| compound | space group | case | theory | remark | result |
|---|---|---|---|---|---|
| SnTe | No. 62 | - | r2SCAN+rVV10 | without LO-TO splitting | highest-frequency Γ mode without LO–TO splitting 149 cm^-1 |
| GaAl3N4 | No. 160 | -1% biaxial strain in the (0001) plane | DFT-PBEsol | - | atomic volume 10.5 A^3/atom |